{"formula": "O10 Ta1 Ti5", "sg": "Amm2, no. 38", "xc": "r2SCAN meta-GGA", "volume per atom [Å^3/atom]": 11.7}